Simulation summary

r2SCAN+rVV10 gives C4H18Cl3GdN6O8 in C2/c, No. 15 a density-of-states mass of conduction electrons of 15 m₀, an effective DOS Nc (T = 300 K) of 1.4e+21 per cm³, a ΔE to next CB (same spin) of 0.00 eV, an energy offset to the CBM of the other spin channel of 0.42 eV, a mh of 18 m₀ and a mh* (DOS) of 14 m₀.

r²SCAN gives AgCuO4Pb in Imma, No. 74 a density-of-states mass of conduction electrons of 4.4 m₀, an effective DOS Nc (T = 300 K) of 2.3e+20 per cm³, an energy distance from the lowest conduction band to the next of 0.00 eV, a mh of 1.6 m₀, a mh* (DOS) of 3.3 m₀ and an effective density of states in the valence band at 300 K of 1.5e+20 per cm³.

r2SCAN+rVV10 gives Cl9Li2PbRb3 in P-3m1, No. 164 a density-of-states mass of conduction electrons of 0.51 m₀, an effective DOS Nc (T = 300 K) of 9.2e+18 per cm³, an energy distance from the lowest conduction band to the next of 4.97 eV, a mh of 2.9 m₀, a mh* (DOS) of 4.4 m₀ and an effective density of states in the valence band at 300 K of 2.3e+20 per cm³.

r²SCAN gives Ba3Sc4O9 in R-3m a density-of-states mass of conduction electrons of 4.7 m₀, an effective DOS Nc (T = 300 K) of 2.5e+20 per cm³, an energy distance from the lowest conduction band to the next of 0.37 eV, a mh of 1.4 m₀, a mh* (DOS) of 1.5 m₀ and an effective density of states in the valence band at 300 K of 4.6e+19 per cm³.

r²SCAN predicts that Cr3Na3Se8Ti in R-3m, No. 166 has a density-of-states mass of conduction electrons of 3.0 m₀, an effective DOS Nc (T = 300 K) of 1.3e+20 per cm³, a ΔE to next CB (same spin) of 0.00 eV, an energy offset to the CBM of the other spin channel of 0.15 eV, a mh of 0.94 m₀ and a mh* (DOS) of 1.5 m₀.

r2SCAN+rVV10 gives CsNaS3Ti in C2/c, No. 15 a density-of-states mass of conduction electrons of 1.8 m₀, an effective DOS Nc (T = 300 K) of 6.1e+19 per cm³, an energy distance from the lowest conduction band to the next of 0.63 eV, a mh of 1.1 m₀, a mh* (DOS) of 2.0 m₀ and an effective density of states in the valence band at 300 K of 7.1e+19 per cm³.

r²SCAN gives TlClO4 in Pnma a density-of-states mass of conduction electrons of 1.2 m₀, an effective DOS Nc (T = 300 K) of 3.2e+19 per cm³, an energy distance from the lowest conduction band to the next of 0.00 eV, a mh of 2.4 m₀, a mh* (DOS) of 3.7 m₀ and an effective density of states in the valence band at 300 K of 1.8e+20 per cm³.

r2SCAN+rVV10 predicts that Ac2SnI2 in R-3m has a density-of-states mass of conduction electrons of 1.8 m₀, an effective DOS Nc (T = 300 K) of 5.8e+19 per cm³, an energy distance from the lowest conduction band to the next of 1.57 eV, a mh of 1.6 m₀, a mh* (DOS) of 3.8 m₀ and an effective density of states in the valence band at 300 K of 1.9e+20 per cm³.

r²SCAN predicts that huntite-type terbium aluminum borate has a density-of-states mass of conduction electrons of 5.6 m₀, an effective DOS Nc (T = 300 K) of 3.3e+20 per cm³, an energy distance from the lowest conduction band to the next of 0.47 eV, a mh of 36 m₀, a mh* (DOS) of 26 m₀ and an effective density of states in the valence band at 300 K of 3.3e+21 per cm³.

r²SCAN gives trigonal bismuth trifluoride a density-of-states mass of conduction electrons of 6.1 m₀, an effective DOS Nc (T = 300 K) of 3.8e+20 per cm³, an energy distance from the lowest conduction band to the next of 0.00 eV, a mh of 4.9 m₀, a mh* (DOS) of 13 m₀ and an effective density of states in the valence band at 300 K of 1.1e+21 per cm³.

r²SCAN predicts that BaHLuO2 in P3221, No. 154 has a density-of-states mass of conduction electrons of 6.5 m₀, an effective DOS Nc (T = 300 K) of 4.1e+20 per cm³, an energy distance from the lowest conduction band to the next of 0.08 eV, a mh of 1.4 m₀, a mh* (DOS) of 2.0 m₀ and an effective density of states in the valence band at 300 K of 7.2e+19 per cm³.

r2SCAN+rVV10 predicts that As4GeSr4 in P42/nmc, No. 137 has a density-of-states mass of conduction electrons of 0.73 m₀, an effective DOS Nc (T = 300 K) of 1.6e+19 per cm³, an energy distance from the lowest conduction band to the next of 0.43 eV, a mh of 0.86 m₀, a mh* (DOS) of 1.8 m₀ and an effective density of states in the valence band at 300 K of 5.9e+19 per cm³.

r²SCAN predicts that CaEu2O8V2 in R-3m, No. 166 has a density-of-states mass of conduction electrons of 2.9 m₀, an effective DOS Nc (T = 300 K) of 1.2e+20 per cm³, a ΔE to next CB (same spin) of 0.23 eV, an energy offset to the CBM of the other spin channel of 0.28 eV, a mh* (DOS) of 38 m₀ and an effective density of states in the valence band at 300 K of 5.9e+21 per cm³.

r2SCAN+rVV10 gives CeK3La2Se6 in C2/m, No. 12 a density-of-states mass of conduction electrons of 9.7 m₀, an effective DOS Nc (T = 300 K) of 7.6e+20 per cm³, a ΔE to next CB (same spin) of 0.00 eV, an energy offset to the CBM of the other spin channel of 0.05 eV, a mh* (DOS) of 20 m₀ and an effective density of states in the valence band at 300 K of 2.2e+21 per cm³.

r²SCAN predicts that La2Na3S6Y in C2/m, No. 12 has a density-of-states mass of conduction electrons of 1.5 m₀, an effective DOS Nc (T = 300 K) of 4.5e+19 per cm³, an energy distance from the lowest conduction band to the next of 0.30 eV, a mh of 1.7 m₀, a mh* (DOS) of 4.9 m₀ and an effective density of states in the valence band at 300 K of 2.8e+20 per cm³.

r²SCAN gives F6InTl3 in Fm-3m, No. 225 a density-of-states mass of conduction electrons of 2.3 m₀, an effective DOS Nc (T = 300 K) of 8.7e+19 per cm³, an energy distance from the lowest conduction band to the next of 0.82 eV, a mh of 1.8 m₀, a mh* (DOS) of 6.4 m₀ and an effective density of states in the valence band at 300 K of 4e+20 per cm³.

r2SCAN+rVV10 predicts that PuC10O2N2H10Cl4 in P-1 has a density-of-states mass of conduction electrons of 17 m₀, an effective DOS Nc (T = 300 K) of 1.8e+21 per cm³, a ΔE to next CB (same spin) of 0.07 eV, an energy offset to the CBM of the other spin channel of 0.28 eV, a mh of 13 m₀ and a mh* (DOS) of 6.4 m₀.

r2SCAN+rVV10 gives K2SSb2Se3 in P1, No. 1 a density-of-states mass of conduction electrons of 1.2 m₀, an effective DOS Nc (T = 300 K) of 3.2e+19 per cm³, an energy distance from the lowest conduction band to the next of 0.05 eV, a mh of 0.99 m₀, a mh* (DOS) of 1.0 m₀ and an effective density of states in the valence band at 300 K of 2.6e+19 per cm³.

r²SCAN gives B3LaMgO7 in Cmme, No. 67 a density-of-states mass of conduction electrons of 8.5 m₀, an effective DOS Nc (T = 300 K) of 6.3e+20 per cm³, an energy distance from the lowest conduction band to the next of 0.00 eV, a mh of 4.6 m₀, a mh* (DOS) of 8.8 m₀ and an effective density of states in the valence band at 300 K of 6.6e+20 per cm³.

r²SCAN predicts that Ag2O8Se2U in P21/c, No. 14 has a density-of-states mass of conduction electrons of 46 m₀, an effective DOS Nc (T = 300 K) of 7.8e+21 per cm³, an energy distance from the lowest conduction band to the next of 0.00 eV, a mh of 7.7 m₀, a mh* (DOS) of 8.4 m₀ and an effective density of states in the valence band at 300 K of 6.1e+20 per cm³.

r2SCAN+rVV10 gives CeK3Np2S6 in C2/m, No. 12 a density-of-states mass of conduction electrons of 0.79 m₀, an effective DOS Nc (T = 300 K) of 1.8e+19 per cm³, a ΔE to next CB (same spin) of 0.29 eV, an energy offset to the CBM of the other spin channel of 0.41 eV, a mh* (DOS) of 19 m₀ and an effective density of states in the valence band at 300 K of 2.1e+21 per cm³.

r²SCAN predicts that Br3Na7O2 in I4/mmm, No. 139 has a density-of-states mass of conduction electrons of 0.34 m₀, an effective DOS Nc (T = 300 K) of 5e+18 per cm³, an energy distance from the lowest conduction band to the next of 1.32 eV, a mh of 6.3 m₀, a mh* (DOS) of 9.0 m₀ and an effective density of states in the valence band at 300 K of 6.7e+20 per cm³.

r2SCAN+U predicts that MnO8Si2Sr3 in P-3m1, No. 164 has a density-of-states mass of conduction electrons of 0.44 m₀, an effective DOS Nc (T = 300 K) of 7.4e+18 per cm³, a ΔE to next CB (same spin) of 0.67 eV, a mh of 5.2 m₀, a mh* (DOS) of 9.9 m₀ and an effective density of states in the valence band at 300 K of 7.8e+20 per cm³.

r2SCAN+rVV10 gives Br5PRb2 in I4mm, No. 107 a density-of-states mass of conduction electrons of 1.6 m₀, an effective DOS Nc (T = 300 K) of 5.3e+19 per cm³, an energy distance from the lowest conduction band to the next of 0.90 eV, a mh of 1.8 m₀, a mh* (DOS) of 4.9 m₀ and an effective density of states in the valence band at 300 K of 2.8e+20 per cm³.

r2SCAN+rVV10 gives Au2BaGeSe2Te2 in C2, No. 5 a density-of-states mass of conduction electrons of 0.94 m₀, an effective DOS Nc (T = 300 K) of 2.3e+19 per cm³, an energy distance from the lowest conduction band to the next of 1.60 eV, a mh of 0.76 m₀, a mh* (DOS) of 1.3 m₀ and an effective density of states in the valence band at 300 K of 3.7e+19 per cm³.

r²SCAN predicts that AgF4Sr in I41/a, No. 88 has a density-of-states mass of conduction electrons of 6.9 m₀, an effective DOS Nc (T = 300 K) of 4.6e+20 per cm³, a ΔE to next CB (same spin) of 3.45 eV, a mh of 19 m₀, a mh* (DOS) of 31 m₀ and an effective density of states in the valence band at 300 K of 4.3e+21 per cm³.

r2SCAN+rVV10 predicts that C13H16N4O7 in P-1, No. 2 has a density-of-states mass of conduction electrons of 11 m₀, an effective DOS Nc (T = 300 K) of 8.5e+20 per cm³, an energy distance from the lowest conduction band to the next of 0.01 eV, a mh of 14 m₀, a mh* (DOS) of 11 m₀ and an effective density of states in the valence band at 300 K of 9.2e+20 per cm³.

r2SCAN+rVV10 predicts that Rb5AuO2S in P4/mmm has a density-of-states mass of conduction electrons of 1.6 m₀, an effective DOS Nc (T = 300 K) of 5.2e+19 per cm³, an energy distance from the lowest conduction band to the next of 2.05 eV, a mh of 2.7 m₀, a mh* (DOS) of 7.1 m₀ and an effective density of states in the valence band at 300 K of 4.7e+20 per cm³.

r2SCAN+rVV10 gives BaSSeSr in R3m, No. 160 a density-of-states mass of conduction electrons of 1.0 m₀, an effective DOS Nc (T = 300 K) of 2.7e+19 per cm³, an energy distance from the lowest conduction band to the next of 2.72 eV, a mh of 0.96 m₀, a mh* (DOS) of 1.8 m₀ and an effective density of states in the valence band at 300 K of 5.8e+19 per cm³.

r²SCAN predicts that B5Na3O10Zn in P21/c, No. 14 has a density-of-states mass of conduction electrons of 0.56 m₀, an effective DOS Nc (T = 300 K) of 1.1e+19 per cm³, an energy distance from the lowest conduction band to the next of 0.24 eV, a mh of 8.6 m₀, a mh* (DOS) of 10 m₀ and an effective density of states in the valence band at 300 K of 8.1e+20 per cm³.

r2SCAN+U+rVV10 predicts that MnNpCl5 in C2/c has a density-of-states mass of conduction electrons of 19 m₀, an effective DOS Nc (T = 300 K) of 2.1e+21 per cm³, a ΔE to next CB (same spin) of 0.00 eV, an energy offset to the CBM of the other spin channel of 0.80 eV, a mh of 4.4 m₀ and a mh* (DOS) of 6.6 m₀.

r2SCAN+rVV10 predicts that BiCa2K2P in P4mm, No. 99 has a density-of-states mass of conduction electrons of 0.26 m₀, an effective DOS Nc (T = 300 K) of 3.3e+18 per cm³, an energy distance from the lowest conduction band to the next of 0.98 eV, a mh of 1.8 m₀, a mh* (DOS) of 10 m₀ and an effective density of states in the valence band at 300 K of 8.3e+20 per cm³.